DFT results

[r2SCAN] EuAlHO2 (P4/mmm): density = 6.72 g cm⁻³, ΔE vs. competing phases = 84 meV per atom, cohesive energy = 5.18 eV atom⁻¹, Fermi-level density of states = 0.02 per eV per atom
[r2SCAN] NbTcB (#63): density = 9.01 g cm⁻³, ΔE vs. competing phases = 108 meV per atom, cohesive energy = 6.82 eV atom⁻¹, Fermi-level density of states = 0.68 per eV per atom
[PBE] RbBa2I5 (Cmcm): density = 3.23 g cm⁻³, ΔE vs. competing phases = 40 meV per atom, cohesive energy = 3.11 eV atom⁻¹
[r2SCAN+rVV10] YbMg2Sb2 (#164): density = 5.62 g cm⁻³, ΔE vs. competing phases = -91 meV per atom, cohesive energy = 3.14 eV atom⁻¹
[the learned potential PET-MAD, at its own relaxed structure and not DFT's] Li3RhGe (P63mc): average atomic volume at the MLIP-relaxed geometry = 14.25 A^3/atom, MLFF formation energy at the MLFF-optimized geometry = -0.418 eV atom⁻¹, MLIP E_hull (MLIP-relaxed structure) = 36 meV per atom
[r2SCAN] KMnN2 (Pnma): maximum on-site magnetic moment = 0.93 Bohr magnetons, magnetization = 0.00 T, spin polarization ratio at the Fermi energy (absolute value) = 0.0 %, energetic preference for ferromagnetism over the lowest-lying alternative ordering = -20 meV per magnetic atom
[r2SCAN] WMoF6 (P21/c): calculated band gap Eg = 1.60 eV
[PBEsol+DMFT at 600 K] ZnNiFe4O8 (#160), double counting: following, kelvin: 600: magnetic-ion character at the poorer band edge in DMFT, set to 0 if gapless or if a wide band determines the gap = 42 %
[PBE0] barium thiosilicate (Ba2SiS4) (#62): PBE0 band gap = 4.79 eV
[r2SCAN] TiP2Se3S3 (#147): cell volume per atom = 26.1 A^3/atom
[r2SCAN+rVV10] Cu2ZnMn3O8 (#166): maximum on-site magnetic moment = 2.65 Bohr magnetons, magnetization = 0.75 T, energetic preference for ferromagnetism over the lowest-lying alternative ordering = 2.4 meV per magnetic atom
[r2SCAN] NaLaSn (Pnma): ΔHf = -0.61 eV atom⁻¹
[HSE06] CsSnBr2F (#8): calculated band gap Eg = 2.26 eV
[derived from r2SCAN and from AFQMC on cohesion (with the RPA's size correction)] aluminum antimonate (AlSbO4) (#109): E_coh/V (AFQMC) = 0.512 eV/Å³
[rev-vdW-DF2] MoSBr (F-43m): ΔHf = -0.83 eV atom⁻¹
[r2SCAN+U] CaMnCl4 (#43): density = 2.59 g cm⁻³, ΔE vs. competing phases = 21 meV per atom
[r2SCAN] Ge2O3 (R-3): total magnetic moment per atom = 0.00 μ_B/atom
[r2SCAN] CsReBr4 (#123): density = 3.92 g cm⁻³, ΔE vs. competing phases = 78 meV per atom, cohesive energy = 3.25 eV atom⁻¹ [experimental value: CsReBr4 (Pbca): density 5.11 g/cm³ (single crystal, X-ray density, X-ray diffraction)]
[PBE] Ta6Si2B (#38): density = 13.67 g cm⁻³, cohesive energy = 7.59 eV atom⁻¹, Fermi-level density of states = 0.49 per eV per atom
[r2SCAN+rVV10] β-platinum(II) iodide (#14), no spin: cell volume per atom = 32.4 A^3/atom
[HSE06] CsPrCdTe3 (Cmcm) (remark: 4f levels left out): calculated band gap Eg = 2.22 eV
[r2SCAN] Mn4FeCo2 (#139): cell volume per atom = 12.9 A^3/atom
[r2SCAN+rVV10] Tl2SiS3 (#2): density = 5.32 g cm⁻³, ΔE vs. competing phases = 27 meV per atom, cohesive energy = 3.79 eV atom⁻¹ [experimental value: density 5.57 g/cm³ (triclinic, calculated from lattice parameters, X-ray)]
[r2SCAN] GdFe3NiB4 (#31): bulk modulus B0 = 180 GPa
[r2SCAN+rVV10] FeSe (Pnma): calculated band gap Eg = 0.00 eV
[PBE] HoOs2B2 (Fddd): shear modulus μ = 53 GPa, Young's modulus = 146 GPa
[r2SCAN+rVV10] K2Cu2GeS4 (P2/c): ΔHf = -0.83 eV atom⁻¹
[r2SCAN] Ba4Mo13O14N7 (#123): cell volume per atom = 12.4 A^3/atom
[HSE06] Tl2SnCl6 (Fm-3m): calculated band gap Eg = 3.65 eV
[PBE force theorem, Monte Carlo] Mn2Rh4AlGe (P4/nmm), transition: Curie: TC from force-theorem Jij = 536 K
[r2SCAN+U+rVV10] K3Fe2Cl9 (#160): ΔHf = -1.61 eV atom⁻¹
[r2SCAN] germanium dichloride (GeCl2) (#62): density = 2.94 g cm⁻³, cohesive energy = 3.02 eV atom⁻¹